DFT results

[r2SCAN] Ga₂Cd₂Sm (I4/mmm): ΔEf = -0.47 eV atom⁻¹
[r2SCAN] Ca₂C₃ (I4/mmm): mass per unit volume = 2.59 g/cm³, cohesive energy per atom = 5.60 eV atom⁻¹